{"compound": "titanium nitride (TiN)", "system": "(001) face, 6.3 Å thin film", "method": "DFT (PBEsol)", "average nearest-neighbor distance [Å]": 2.044, "film thickness t from the outermost nuclear positions [Å]": 4.343, "shortest nearest-neighbor distance [Å]": 1.978}
{"compound": "palladium platinum sulfide (PdPtS₂)", "space_group": "No. 25", "system": "(110) face, 15.1 Å thin film", "method": "DFT (PBEsol)", "average nearest-neighbor distance [Å]": 2.278, "film thickness t from the outermost nuclear positions [Å]": 13.34, "shortest nearest-neighbor distance [Å]": 2.222}
{"compound": "intermetallic CuNiAl", "space_group": "No. 107", "system": "(100) face, 5.9 Å thin film", "method": "DFT (PBE)", "average nearest-neighbor distance [Å]": 2.442, "film thickness t from the outermost nuclear positions [Å]": 4.333, "shortest nearest-neighbor distance [Å]": 2.406}
{"compound": "BiSbSe₃", "space_group": "No. 160", "system": "2D form, 3-layer-thick film", "method": "PBE+D3(BJ)", "average nearest-neighbor distance [Å]": 2.863, "thickness between the outermost atoms [Å]": 25.88, "mean layer spacing [Å]": 9.467}
{"compound": "intermetallic NiRhCuAl", "space_group": "No. 25", "system": "(110) face, 8.6 Å thin film", "method": "DFT (PBEsol)", "average nearest-neighbor distance [Å]": 2.500, "film thickness t from the outermost nuclear positions [Å]": 6.780, "shortest nearest-neighbor distance [Å]": 2.437}
{"compound": "rock-salt MnO", "space_group": "No. 225", "system": "(110) face, 7.9 Å thin film", "method": "DFT (PBE)", "remark": "not the ground state", "average nearest-neighbor distance [Å]": 2.125, "film thickness t from the outermost nuclear positions [Å]": 6.123, "shortest nearest-neighbor distance [Å]": 2.053}
{"compound": "Fe2Ni", "system": "(10-10) film, about 10 Å thick ({211} on the underlying cubic axes), with Ru for the outermost Fe", "method": "DFT (PBE)", "average nearest-neighbor distance [Å]": 2.442, "thickness between the outermost atoms [Å]": 9.118, "nearest-neighbor distance between a substituted site and the rest of the film [Å]": 2.451}
{"compound": "potassium lanthanum palladium oxide (KLaPdO₃)", "space_group": "No. 12", "system": "(100) face, 6.5 Å thin film", "method": "DFT (PBE)", "average nearest-neighbor distance [Å]": 2.270, "film thickness t from the outermost nuclear positions [Å]": 4.145, "shortest nearest-neighbor distance [Å]": 2.020}
{"compound": "Na2Bi2S3Te", "space_group": "Cm", "system": "(010) surface, 10.4 Å film", "method": "DFT (PBE)", "average nearest-neighbor distance [Å]": 2.712, "film thickness t from the outermost nuclear positions [Å]": 8.934, "shortest nearest-neighbor distance [Å]": 2.532}
{"compound": "Zn₃SeTe₂", "space_group": "No. 44", "system": "(100) face, 4.2 Å thin film", "method": "DFT (PBEsol)", "average nearest-neighbor distance [Å]": 2.442, "film thickness t from the outermost nuclear positions [Å]": 2.725, "shortest nearest-neighbor distance [Å]": 2.369}
{"compound": "CaF2-type CoSi₂", "system": "(110) face, 5.6 Å thin film", "method": "DFT (PBEsol)", "average nearest-neighbor distance [Å]": 2.276, "film thickness t from the outermost nuclear positions [Å]": 3.764, "shortest nearest-neighbor distance [Å]": 2.262}
{"compound": "niobium silicide (NbSi₂)", "system": "film with its surfaces parallel to the (0001) planes, ca. 13 Å thick, outermost niobium exchanged for molybdenum", "method": "DFT (PBE)", "average nearest-neighbor distance [Å]": 2.554, "thickness between the outermost atoms [Å]": 11.11, "nearest-neighbor distance between a substituted site and the rest of the film [Å]": 2.454}